Calculated properties

HISS + one-dimensional multiphonon theory with HSE06 coupling predicts that O-site As in baddeleyite-type hafnium(IV) oxide (O site in a shell of 3 Hf, mean radius 2.08 Å, charge states +3 and +2 with net moments of 0 μB and 1 μB respectively, the +3 state being metastable) (remark: it has rearranged away from the named sites; one charge is never the lowest (negative U); other routes probably dominate; depends on where the coupling is taken; such values missed their lab check badly, and real capture can be far faster) has a direct multiphonon capture cross-section at 300 K (electron capture at charge +3) of 9.3e-20 cm².